First-principles data

| formula | space group | system | functional | result |
|---|---|---|---|---|
| ilmenite-type zinc metagermanate | R-3, rhombohedral | V_Ge⁰ center, 40-atom cell | DFT-PBE | net spin moment of the cell 4 μB; largest spin moment on one atom 0.479 μB |
| HfS2 | - | sheet | DFT-HSE06 | electron affinity 4.84 eV |